Calculated properties

transition-state theory on r2SCAN+rVV10 (no better than guessing on published processes) run on clean TiN(100) vs. a-SiO2 with 4.1 OH/nm², initial uptake of (1-ethyl-1,4-cyclohexadiene)(ethylbenzene)ruthenium after the inhibitor ethanol (100 Pa; a full layer wherever it stays), under 10 Pa of precursor (remark: this method missed its lab check on sticking probabilities; first steps on ideal surfaces, not a film's selectivity; one patch of a glass that a learned potential made; the limits are for a further step that takes 1 s or no time; the reference surface relaxed to a lower form; the slab has a lower form; this approach missed its lab check on selectivity; uptake on SiO2 is rough; uptake on TiN(100) may be too low) finished: lower limit of log10 of the uptake rate on TiN(100) over that on SiO2 (150 °C) = -68.6, lower limit of log10 of the uptake rate on TiN(100) over that on SiO2 (250 °C) = -56.3, lower limit of log10 of the uptake rate on TiN(100) over that on SiO2 (350 °C) = -47.4, upper limit of log10 of the uptake rate on TiN(100) over that on SiO2 (150 °C) = -64.3, upper limit of log10 of the uptake rate on TiN(100) over that on SiO2 (250 °C) = -49.1, upper limit of log10 of the uptake rate on TiN(100) over that on SiO2 (350 °C) = -39.8